vdW-DF gives Zr2Lu2O7 (C2/m, No. 12) a hole conductivity effective mass (directional harmonic mean) of 1.911 m_e. DFT-r2SCAN predicts that Pd2V3 (I4/mmm, No. 139) (constrained to the V3Au2 lattice) has a frequency of the lowest Γ-point optical mode (negative values denote imaginary frequencies) of 80.01 cm⁻¹.